Computed values

At the r2SCAN level, Sn₂O(SO₄) (tin(II) oxysulfate) (space group No. 114) shows an electron mass (in the ab plane) of 2.4 m_e and an electron mass (along c) of 12 m_e.